[GGA-PBEsol] GaAlO3 (R3, no. 146): B_0 = 189 GPa
[PET-OMat-S (machine-learned potential)] rock-salt lead(II) selenide, (001)-oriented surface, 15.3 Å thick layer: E_surf = 0.18 J/m²